TiMo3N4 (P63/mmc) by DFT (PBEsol) => density of states N(E) averaged over approximately EF ± 0.4 eV 0.440 states/eV per atom
Rh5InAl4 (P4/mmm), Tl substituting for Al (site 1 of 2), 1 in 16 by HSEsol => density of states N(E) averaged over approximately EF ± 0.4 eV 0.193 states/eV per atom
Y2Ni3ZnGa4 (P-4m2), neutral Zn on the Ni site (4-fold site), supercell of 30 atoms by r²SCAN+rVV10 => density of states N(E) averaged over approximately EF ± 0.4 eV 0.542 states/eV per atom
La3YSb4 (Cmmm), neutral O interstitial, 32-atom cell by r2SCAN meta-GGA => density of states N(E) averaged over approximately EF ± 0.4 eV 0.117 states/eV per atom